amorphous SiO2 with 4.1 OH per nm², reaction O-H* + HfCl4 → O-HfCl3* + HCl at a full inhibitor layer of 2,2,6,6-tetramethyl-3,5-heptanedione (enol) (bound by Hthd + OH* → C11H19O2* + H2O; 1.4 per nm²), 1.45 nm² cell, gas at 10 Pa by transition-state theory on r²SCAN+rVV10 (remark: not checked against measurements; a higher saddle may lie on the way; an unconfirmed saddle; one patch of a glass that a learned potential made; the reference layer relaxed to a lower form; the slab has a lower form; with estimated vibrations) → activation energy for reaction out of the adsorbed state from the Arrhenius equation at 250 °C 0.66 eV, log10 of the attempt frequency for reaction from the adsorbed state in s⁻¹ at 250 °C 13.1, log10[k(250 °C)/s⁻¹] for the adsorbed precursor state reacting 6.7, lg(k_rev/s⁻¹), T = 250 °C 10.6, log10 of the reaction probability at 250 °C -1.7